Crystal  Symmetry  Theory  D_calc [g/cc]  Mean nearest-neighbor separation [angstrom]  Unit-cell parameter a [angstrom]  Unit-cell parameter c [angstrom]  Mean bond length between the Zn site and its 9 nearest neighbours [angstrom]
Zn2AlO4  I4/mmm  r²SCAN  5.298  1.849  3.678  10.27  2.412